We ran r2SCAN on Li<sub>3</sub>CuO<sub>2</sub>F<sub>2</sub> (Cmmm, no. 65) and found that its formation energy is -2.2 eV atom⁻¹.

When Hf4MnN2 (Cmcm) is calculated with r2SCAN, the maximum sphere-projected spin moment is 2.45 μ_B.